{"compound": "NbSe2 (niobium diselenide)", "system": "nanosheet", "method": "DFT-PBE", "near-Fermi-level density of states (DOS, window half-width ≈ 0.2 eV) [states/eV per atom]": 0.700}